Simulation summary

TiSi (Cmmm), +0.5% uniaxial strain along [001]; DFT-PBE; longest Si bond length in the first coordination shell 2.842 Å; mean strain normal to the load axis -0.214 %
B20 ruthenium monosilicide, biaxially strained by -0.75% in the (110) plane; DFT-PBE; volumetric mass density 8.162 g cm⁻³; average nearest-neighbour interatomic distance 2.388 Å; shortest bond length from Ru to its first coordination sphere 2.381 Å; longest Ru bond length in the first coordination shell 2.906 Å; lattice strain Δd/d0 of the (110) planes 0.559 % [expt.: unstrained RuSi (FeSi type, P213): density = 8.25 g/cm³]
SrSnCSe (R3m), P = 2 GPa; hybrid DFT (HSE06); calculated band-gap energy 0.00 eV
Fe2CoPt5 (P4/mmm); r2SCAN+rVV10; electronic DOS in a window of about ±0.2 eV centered on the Fermi energy 0.456 states/eV per atom; spin polarization ratio near the Fermi energy -14.74 %; highest spin moment of any atom 3.401 μ_B
1T-tantalum(IV) sulfide; PBE+D3(BJ); volumetric mass density 7.312 g cm⁻³; average nearest-neighbour interatomic distance 2.466 Å; lattice parameter a 3.330 Å; cell parameter along the c axis 5.796 Å; average distance from the Ta site to its 6 nearest neighbors 2.466 Å [expt.: density = 7.1 g/cm³ (1s, pycnometry), a = 3.365, c = 5.897 Å (1T, subcell of a superstructure)]
RuCo2NiSi8 (R3m), biaxially strained by -1% in the (10-10) plane; DFT-PBE; cell volume per atom 13.4 A^3/atom
W2TaSi3 (Cm); WC (remark: doubtful: it includes the strain energy of another functional's geometry); ΔEf -0.29 eV per atom
WGa4 (Immm); DFT-PBE; ΔEf 0.26 eV per atom
RbO4Cl (F-43m); hybrid DFT (HSE06); calculated band-gap energy 6.98 eV
rock-salt silver(I) chloride, +1.5% uniaxial deformation along [110]; DFT-PBEsol (remark: doubtful); directionally averaged hole effective mass (harmonic mean) 0.646 m_0
Mg2ZnO3 (Pmmm); PBE+D3(BJ); calculated lowest direct bandgap 2.686 eV
iron (Fe) (I4/mmm), +3.38% [110]/[001] shear strain; DFT (r2SCAN); electronic DOS in a window of about ±0.4 eV centered on the Fermi energy 1.150 states/eV per atom; highest spin moment of any atom 2.358 μ_B [expt.: unstrained Fe (γ, Fm-3m): ordered moment = 0.7 μB (for Fe, neutron diffraction)]
ZnSnN2 (Ima2); DFT-PBE; energy difference ΔE with respect to the R3m ordered configuration -46.02 meV/atom
Cu2CdSnO4 (C2/m), biaxially strained by -1% in the (001) plane; DFT-PBEsol (remark: doubtful: the gap is so narrow that the bands may be inverted); directionally averaged hole effective mass (harmonic mean) 2.692 m_0
NaScZn4P4 (P2/m); DFT (LDA); ΔEf -0.51 eV per atom
Cu2In2S3Se (C2), at the lattice parameters of Cu2Ga2S3Se; DFT-PBEsol (remark: doubtful: the gap is so narrow that the bands may be inverted); directionally averaged hole effective mass (harmonic mean) 0.188 m_0